HSE06 hybrid DFT predicts that a Ca–N defect pair (CaHf–NO) in monoclinic hafnia (remark: shallow levels aren't counted) has a lower limit of the stable charge-state range of -3 e.